Simulation summary

Crystal, Case, Functional, Remark, Result
aqueous oxidation of the Ge-H bond of GeH(GeH3)2-H (a cluster model of germanium) by peracetic acid with HF, "+3 explicit H2O, [preassociated etchant] = 1 M, one-step oxidation", B3LYP-D4/C-PCM, "this method missed its lab check; B3LYP-D4 and ωB97M-V disagree, so the saddle may be misplaced; ωB97M-V's barriers for Ge and SiGe are far above those from measured etch rates", free energy rise between the two structures that determine the ωB97M-V barrier (25 °C) 84.0 kJ/mol
w-aluminum nitride, Ti in an interstitial position (Ti_i), DD-RSH-CAM, a lower state may be missing; this method missed its lab check, highest thermodynamically stable charge state 4 e; lowest stable defect charge state 0.00 e
gaseous SiCl3(Me-amd), "name: trichloro(N,N'-dimethylacetamidinato)silane", ωB97M-V//ωB97X-D3(BJ), -, C 2p weight in the excess-electron MO of the relaxed anion 46 %; N 2p weight in the excess-electron MO of the relaxed anion 25 %; H 1s weight in the excess-electron MO of the relaxed anion 9 %; C 2s weight in the excess-electron MO of the relaxed anion 5 %; Si 3p weight in the excess-electron MO of the relaxed anion 5 %; contribution from outside the free atoms' occupied shells to the extra electron's orbital in the optimised anion 6 %
"fluorinated wz-ZnO(10-10), 11.9 F nm⁻²", "reaction ZnH* + F* + H2(g) → ZnH2* + HF(g) at a top Zn atom (originally bonded to 4 F and 1 O), lateral cell area of 1.34 nm²", RPBE//r2SCAN+rVV10, "not checked against measurements; a state may be metastable; the surface is metastable, as it has a lower form", energy of reaction for ligand uptake 0.42 eV